Task: estimate the PBE0-D3(BJ) on a saddle from the learned potential OrbMol-v2 result for the gas-phase ligand-exchange reaction Ga(C2H5)3 + Ga(CH3)3 → Ga(C2H5)2(CH3) + Ga(C2H5)(CH3)2 (remark: not checked against measurements; DFT didn't confirm this saddle).
Answer: electronic energy of the singlet transition state relative to the separated reactants -47.3 kJ/mol

Q: What does PBE0-D3(BJ) on a saddle from the learned potential OrbMol-v2 give for the gas-phase protolysis Ir(CH3O)F5 + CH3OH → Ir(CH3O)2F4 + HF (remark: not checked against measurements; DFT didn't confirm this saddle; strong spin-orbit coupling is left out)?
A: The transition-state electronic energy relative to the separated reactants (quartet path, step 1 of 2) is -1.2 kJ/mol.

Task: estimate the PW6B95-D3(BJ) on a saddle from the learned potential OrbMol-v2 result for the protonolysis reaction RuH2(O)F2(g) + H2(g) → RuH3(O)F(g) + HF(g) (remark: not checked against measurements; DFT didn't confirm this saddle; a species has a lower, rearranged form).
Answer: electronic energy of the singlet transition state relative to the separated reactants 111.1 kJ/mol

Task: estimate the PBE0-D3(BJ) on a saddle from the learned potential OrbMol-v2 result for the gas-phase ligand-exchange reaction IrH(CO)4 + Zn(C2H5)2 → Ir(C2H5)(CO)4 + ZnH(C2H5) (remark: not checked against measurements; DFT didn't confirm this saddle).
Answer: electronic energy of the singlet transition state relative to the separated reactants 243.5 kJ/mol

Q: What does PW6B95-D3(BJ) on a saddle from the learned potential OrbMol-v2 give for the gas-phase ligand-exchange reaction WOF4 + TiCl4 → WOClF3 + TiCl3F (remark: not checked against measurements; DFT didn't confirm this saddle)?
A: The zero-point-exclusive TS energy relative to the reactants at infinite separation (S = 0 path, elementary step 2 of 2) is -22.1 kJ/mol.

Task: estimate the PBE0-D3(BJ) on a saddle from the learned potential OrbMol-v2 result for the gas-phase reaction between MoI4 and CH3 yielding MoI3 and CH3I by abstraction (remark: not checked against measurements; DFT didn't confirm this saddle).
Answer: transition-state electronic energy relative to the separated reactants (quartet path) 9.9 kJ/mol

Q: What does ωB97M-V on a saddle from the learned potential OrbMol-v2 give for the gas-phase abstraction RhH(PF3)4 + OH → Rh(PF3)4 + H2O (remark: not checked against measurements; DFT didn't confirm this saddle)?
A: The TS electronic energy relative to isolated reactants (doublet surface) is -3.3 kJ/mol.

Q: What does PW6B95-D3(BJ) on a saddle from the learned potential OrbMol-v2 give for the gas-phase protolysis WH2Cp2 + PH3 → WH(PH2)Cp2 + H2 (remark: not checked against measurements; DFT didn't confirm this saddle)?
A: The zero-point-exclusive TS energy relative to the reactants at infinite separation (S = 0 path, elementary step 1 of 2) is 340.0 kJ/mol and the zero-point-exclusive TS energy relative to the reactants at infinite separation (S = 0 path, elementary step 2 of 2) is 391.4 kJ/mol.

Task: estimate the PW6B95-D3(BJ) on a saddle from the learned potential OrbMol-v2 result for the vapor-phase conversion of CoCl2 into CoH(OH)Cl2 via H2O oxidative addition (remark: not checked against measurements; DFT didn't confirm this saddle).
Answer: transition-state electronic energy relative to the separated reactants (quartet path) 239.0 kJ/mol

Task: estimate the ωB97M-V on a saddle from the learned potential OrbMol-v2 result for the gas-phase reaction WF6 + Si(NH2)(OSiH3)3 → W(NH2)F5 + SiF(OSiH3)3 (second reactant: a molecular model of an amino group on oxide; surface modeled: silicon oxynitride) (remark: not checked against measurements; DFT didn't confirm this saddle).
Answer: zero-point-exclusive TS energy relative to the reactants at infinite separation (S = 0 path, elementary step 2 of 2) 20.7 kJ/mol

Task: estimate the PW6B95-D3(BJ) on a saddle from the learned potential OrbMol-v2 result for the protonolysis reaction RhH(CO)4(g) + CH3SH(g) → Rh(CH3S)(CO)4(g) + H2(g) (remark: not checked against measurements; DFT didn't confirm this saddle).
Answer: electronic energy of the singlet transition state relative to the separated reactants 269.1 kJ/mol